DFT results

HSE06 hybrid DFT predicts that the (11-20) surface of SrCaNI (R-3m) (7.7 Å film) has a mean nearest-neighbour (NN) spacing of 2.564 angstrom, a slab thickness d between the centres of the outermost atoms of 7.895 angstrom and a separation of the closest pair of atoms of 2.253 angstrom.

r2SCAN meta-GGA gives the (100) O1 Sc6 Zr2 surface (C2/m) (d<sub>slab</sub> = 17.4 Å) a mean nearest-neighbour (NN) spacing of 2.580 angstrom, a slab thickness d between the centres of the outermost atoms of 15.43 angstrom and a separation of the closest pair of atoms of 2.176 angstrom.